Ni$_{5}$Pt [P-6m2], on the lattice of CoNi5
functional: GGA-PBEsol
lowest optical phonon at the zone centre (negative if imaginary): 56.54 cm⁻¹

Au$_{2}$KRbSe$_{2}$ [Amm2]
functional: LDA
theoretical band gap: 1.59 eV

Zr$_{4}$GeC$_{2}$P [P-6m2]
functional: GGA-PBEsol
formation energy: -1.05 eV/atom

PbMg$_{3}$K$_{2}$P$_{4}$ [C222]
functional: SCAN
remark: doubtful: it includes the strain energy of another functional's geometry
formation energy: -0.53 eV/atom

Ag2CaSiTe4 [I-42m]
functional: MACE-MPA-0 (machine-learned potential)
volume: 33.8 Å³/atom

WNiTe [P3m1]
functional: r2SCAN+rVV10
elastic constant C13: 96.00 GPa
elastic constant C33: 244.8 GPa
elastic constant C44: 29.34 GPa
Poisson's ratio (Hill average): 0.343
longitudinal speed of sound in a polycrystal: 3.864 km/s
transverse speed of sound in a polycrystal: 1.887 km/s

Al3As2Sb [Imm2]
functional: SCAN+rVV10
formation energy: -0.43 eV/atom

NiMoGe$_{2}$ [P4mm], on the lattice of MoNiCu2
functional: HSE06
mean Fermi velocity: 4.963 10⁵ m/s

GaIn$_{2}$NaI$_{4}$ [P2/m], +1.5% uniaxial strain along [001], other dimensions held
functional: GGA-PBEsol
energy relative to the unstrained cell: 0.742 meV/atom
uniaxial stress, positive in tension: 0.431 GPa

Pd$_{2}$PtZn [P4/mmm]
functional: optB88-vdW
density of states within about 0.2 eV of the Fermi level: 0.983 states/eV per atom

Al$_{4}$W$_{2}$Nb$_{5}$Ti [I4mm]
functional: MACE-MPA-0 (machine-learned potential)
formation energy: -0.17 eV/atom

La5YAu4Ga2 [I4mm]
functional: HSE06
remark: doubtful: the average over energy may be far from the value at the Fermi level itself, and can even change the other way
density of states within about 0.4 eV of the Fermi level: 0.628 states/eV per atom

Ba$_{4}$PBiO [I4mm]
functional: r²SCAN
remark: without LO-TO splitting
highest zone-center phonon frequency: 282 cm-1

NiSrSiN [P4/nmm]
functional: SevenNet-0 (machine-learned potential)
remark: doubtful: it relaxed to a cell whose proportions differ from the given one's by over 8%
lowest optical phonon at the zone centre (negative if imaginary): 92.39 cm⁻¹

L11 PtCu [R-3m]
functional: PET-OMAD-S (machine-learned potential)
volume: 13.4 Å³/atom

Ge$_{3}$Sn$_{6}$C [R3m], at 6 GPa
functional: HSEsol
volume: 24.5 Å³/atom